Computed values

| compound | symmetry | case | functional | remark | surface energy [J/m²] |
|---|---|---|---|---|---|
| TaVMo | Imma | (112) surface | r2SCAN meta-GGA | - | 3.23 |
| MgZn3O4 | Pm-3m | (310) surface | r2SCAN meta-GGA | - | 1.24 |
| SrNi$_{4}$O$_{8}$(0001) surface | #166 | - | r2SCAN+U | - | 0.82 |
| MnOs(011) surface | #51 | - | r2SCAN meta-GGA | - | 2.37 |
| Cs2Al2Sb2O7 | P-3m1 | (0001) surface | r2SCAN meta-GGA | - | 0.13 |
| Y$_{6}$Ga$_{2}$N(111) surface | #225 | - | DFT (PBEsol) | - | 1.14 |
| Pd$_{3}$Au$_{7}$(100) surface | #12 | - | r2SCAN meta-GGA | - | 1.26 |
| Ba2OTe | P4/nmm | (111) surface | r2SCAN meta-GGA | perhaps lowered by a distortion | 0.27 |
| YNiBC(110) surface | #129 | spin polarization neglected | DFT (PBEsol) | - | 1.72 |
| ZrMoN$_{2}$(110) surface | #62 | - | r2SCAN meta-GGA | - | 2.15 |
| MgAl$_{2}$SiN$_{4}$(230) surface | #31 | - | r2SCAN meta-GGA | - | 2.24 |
| Rb3Hg4Bi2 | C2/m | (111) surface | r2SCAN+rVV10 | - | 0.41 |
| Al$_{2}$SiTe(102) surface | #122 | - | r2SCAN meta-GGA | - | 0.77 |
| wurtz-stannite Cu$_{2}$CdSiS$_{4}$(110) surface | - | - | r2SCAN+rVV10 | - | 0.49 |
| La$_{2}$Mn$_{3}$Cu$_{9}$As$_{7}$(10$\bar{1}$0) surface | #174 | - | r2SCAN meta-GGA | may be polar | 0.75 |
| B2 TiOs | Pm-3m | (221) surface | r2SCAN meta-GGA | - | 3.47 |